When an O atom (bonded to 4 In at 2.14 to 2.21 Å) in amorphous multicomponent oxide with In, Ga and Zn cations in a mole ratio of 3:1:1 (melt-quench model no. 4, without defects) is calculated with HSE06 on r²SCAN geometries (remark: such values missed their lab check; a learned potential made the glass), the C_Q (e²qQ/h) of ¹⁷O is 2.24 MHz.
We ran LAK on r²SCAN geometries on an O atom (bonded to 3 In at 2.06 to 2.11 Å) in amorphous multicomponent oxide with In, Ga and Zn cations in a mole ratio of 4:1:1 (melt-quench model no. 3, without defects) (remark: such values missed their lab check; a learned potential made the glass) and found that its C_Q (e²qQ/h) of ¹⁷O is 4.02 MHz.